[hybrid DFT (HSE06)] 4H-SiC in P63mc, C on Si's site next to Ge on Si's site (remark: shallow levels aren't counted): q (only stable state) = 0 e
[hybrid DFT (HSE06)] InGaZnO4 in P2/m, Hf on In's site next to Sn on In's site, an ordered alloy (remark: shallow levels aren't counted): q (only stable state) = 2 e
[hybrid DFT (HSE06)] zinc blende indium(III) phosphide, substitutional B on the In site (remark: shallow levels aren't counted): q (only stable state) = 0 e
[hybrid DFT (HSE06)] zinc blende gallium(III) arsenide in F-43m, Si–B complex (Si_Ga–B_Ga) (remark: shallow levels aren't counted): q (only stable state) = 1 e
[hybrid DFT (HSE06)] beta-Ga2O3 in C2/m, Al on Ga's site next to Hf on Ga's site (remark: shallow levels aren't counted): q (only stable state) = 1 e
[hybrid DFT (HSE06)] zinc blende SiGe in F-43m, C–B complex (C_Si–B_Si), an ordered alloy (remark: B_Si–C_Si(-1) can rearrange into a lower defect; shallow levels aren't counted): q (only stable state) = -1 e
[hybrid DFT (HSE06)] zinc blende aluminium arsenide, Te–Be complex (Te_As–Be_Al) (remark: shallow levels aren't counted): q (only stable state) = 0 e
[hybrid DFT (HSE06)] diamond-cubic germanium in Fd-3m, F–P complex (Fᵢ–P_Ge) (remark: shallow levels aren't counted): q (only stable state) = 0 e
[hybrid DFT (HSE06)] cubic diamond (carbon), substitutional B (remark: shallow levels aren't counted): q (only stable state) = -1 e
[hybrid DFT (HSE06)] alpha-stannous oxide in P4/nmm, substitutional N on the O site (remark: shallow levels aren't counted): q (only stable state) = -1 e
[hybrid DFT (HSE06)] B4 zinc(II) oxide, Li–S complex (Liᵢ–S_O) (remark: shallow levels aren't counted): q (only stable state) = 1 e
[hybrid DFT (HSE06)] monoclinic ZrO2 in P21/c, Hf on Zr's site (remark: shallow levels aren't counted): q (only stable state) = 0 e
[hybrid DFT (HSE06)] cubic boron monoarsenide in F-43m, substitutional C on the As site (remark: shallow levels aren't counted): q (only stable state) = -1 e
[hybrid DFT (HSE06)] diamond cubic Si in Fd-3m, Al on Si's site (remark: shallow levels aren't counted): q (only stable state) = -1 e
[hybrid DFT (HSE06)] zinc blende cadmium(II) telluride, Na–Cl complex (Na_Cd–Cl_Te) (remark: shallow levels aren't counted): q (only stable state) = 0 e
[hybrid DFT (HSE06)] zinc-blende GaSb in F-43m, Te on Sb's site (remark: shallow levels aren't counted): q (only stable state) = 1 e
[hybrid DFT (HSE06)] CuAu-I ordered GaInAs₂, substitutional Zn on the Ga site, an ordered alloy (remark: shallow levels aren't counted): q (only stable state) = -1 e